1. lithium hexafluorostannate (Li₂SnF₆) (P-31m, No. 162), (10-10) surface plane, film thickness 17.5 Å: DFT-PBEsol (remark: doubtful: it includes the strain energy of another functional's geometry) specific surface energy 0.3 J/m²
2. SrLaPd₄As₄ (C2/m, No. 12), (010) surface plane, film thickness 8.6 Å: DFT-PBEsol specific surface energy 1.0 J/m²
3. alpha-tungsten monoboride (I4₁/amd, No. 141), (110) surface plane, film thickness 6.6 Å: PET-OMat-S (machine-learned potential) specific surface energy 2.3 J/m²
4. FeAs₄ (C2/c, No. 15), (001) surface plane, film thickness 14.8 Å: DFT-PBEsol (remark: doubtful) specific surface energy 0.7 J/m²
5. CsLuS2 (R-3m), (11-20) surface, 7.9 Å film: PET-OMAD-S (machine-learned potential) specific surface energy 0.4 J/m²
6. SrCuNiAs₂ (I-4m2, No. 119), (100) surface plane, film thickness 6.2 Å: DFT-PBE (remark: doubtful: it includes the strain energy of another functional's geometry) specific surface energy 0.9 J/m²
7. cubic scandium mononitride, (110) surface plane, film thickness 6.3 Å: AM05 (remark: doubtful: it includes the strain energy of another functional's geometry) specific surface energy 2.8 J/m²
8. rock-salt lithium chloride, (110) surface plane, film thickness 14.3 Å: DFT-PBEsol specific surface energy 0.4 J/m²
9. In₄NP₂As (R3m, No. 160), (11-20) surface plane, film thickness 6.1 Å: RPBE (remark: doubtful: it includes the strain energy of another functional's geometry) specific surface energy 0.4 J/m²
10. Co₃Cu₂ (Immm, No. 71), (001) surface plane, film thickness 12.1 Å: EAM (force field) specific surface energy 2.3 J/m²
11. ZnSiO3 (C2/m), (001) surface, 16.6 Å film: DFT-PBEsol specific surface energy 0.8 J/m²
12. Ti₃CN₂ (Immm, No. 71), (001) surface plane, film thickness 13.5 Å: DFT-PBEsol specific surface energy 3.0 J/m²
13. Ta₂NbC₃ (Immm, No. 71), (001) surface plane, film thickness 14.3 Å: DFT-PBEsol specific surface energy 3.8 J/m²
14. InAlPAs (Cc), (010) surface, 4.1 Å film: SevenNet-l3i5+D3(BJ) (machine-learned potential) specific surface energy 0.8 J/m²
15. ScAlN2 (P3m1), (11-20) surface, 8.4 Å film: PET-OMAD-S (machine-learned potential) specific surface energy 1.5 J/m²
16. cerussite (lead carbonate), (010) surface plane, film thickness 10.3 Å: DFT-PBEsol specific surface energy 0.4 J/m²
17. MgAg2Cd (Fm-3m), (110) surface, 4.7 Å film: DFT-r2SCAN (remark: doubtful: it includes the strain energy of another functional's geometry) specific surface energy 0.8 J/m²
18. La₄N₂S₃ (Pnnm, No. 58), (100) surface plane, film thickness 6.8 Å: r²SCAN+D3(BJ) specific surface energy 1.0 J/m²
19. Cd5S3SeTe (R3m), (11-20) surface, 8.5 Å film: DFT-r2SCAN specific surface energy 0.3 J/m²
20. Ni₃Ga₂Sn₂ (C2/m, No. 12), (001) surface plane, film thickness 9.8 Å: DFT-PBE specific surface energy 0.8 J/m²
21. monoclinic AlNbO4 (C2/m), (100) surface, 5.8 Å film: DFT-PBEsol specific surface energy 0.7 J/m²
22. CoPdNi (I4mm), (110) surface, 5.5 Å film: EAM (force field) specific surface energy 1.8 J/m²
23. cuprostibite (dicopper antimonide), (001) surface plane, film thickness 12.3 Å: PBE+D3(BJ) (remark: doubtful: it includes the strain energy of another functional's geometry) specific surface energy 1.0 J/m²
24. In3Al2P3As2 (Cm), (010) surface, 8.2 Å film: DFT-PBE (remark: doubtful: it includes the strain energy of another functional's geometry) specific surface energy 0.6 J/m²
25. Cd₅S₂Se₂Te (Imm2, No. 44), (100) surface plane, film thickness 4.3 Å: DFT-PBEsol specific surface energy 0.3 J/m²
26. CuPt-ordered In₀.₅Ga₀.₅Sb, (11-20) surface plane, film thickness 6.7 Å: PET-OMat-S (machine-learned potential) specific surface energy 0.4 J/m²
27. TaNbC2 (C2/m), (100) surface, 4.4 Å film: DFT-r2SCAN (remark: doubtful: it includes the strain energy of another functional's geometry) specific surface energy 1.7 J/m²
28. VMoN2 (P-3m1), (10-10) surface, 7.3 Å film: DFT-PBE specific surface energy 2.1 J/m²
29. zinc-blende HgSe (F-43m), (110) surface, 13.1 Å film: Stillinger-Weber (force field) specific surface energy 0.5 J/m²
30. HgZnSeTe (R3m, No. 160), (11-20) surface plane, film thickness 6.6 Å: DFT-PBE specific surface energy 0.1 J/m²
31. Ag (Fm-3m), (001) surface, 8.1 Å film: DFT-PBEsol specific surface energy 1.1 J/m² [measured: Ag (Fm-3m): mean surface energy 1.13 J/m²]
32. FePtNi2 (Imma), (110) surface, 4.2 Å film: BLYP (remark: doubtful: it includes the strain energy of another functional's geometry) specific surface energy 1.3 J/m²